First-principles data

Calculations on Cs$_3$Rb$_3$TeSe$_5$ in P31m, No. 157 ((1,1) superlattice) with WC (remark: doubtful) yield a hole effective mass (harmonic mean over directions) of 2.092 m0.

Calculations on KNaIn2As2 in P21/m (2 + 2 superlattice) with MS0 (remark: doubtful) yield a hole effective mass (harmonic mean over directions) of 0.918 m0.

Calculations on ZnGePSb in Cc, No. 9 with GLLB-SC yield a hole effective mass (harmonic mean over directions) of 0.116 m0.

Calculations on Cu$_2$AlGaO$_4$ in P$\bar{3}$m1, No. 164 ((1,1) superlattice) with r²SCAN (remark: doubtful: two programs disagree under PBEsol) yield a hole effective mass (harmonic mean over directions) of 4.164 m0.